Computed values

With DFT-HSE06, we obtain for the (100) surface of Ti2VO5 (space group C2/c) (ending in O over Ti, from the bulk band edges) an ionization potential of 4.9 eV.

Calculations on the point defect H_{i} in beta-ZrNBr with r2SCAN+rVV10 with HSE06 band edges yield a transition level above valence band (+1/-1) of 1.77 eV and a transition level below conduction band (+1/-1) of 0.60 eV.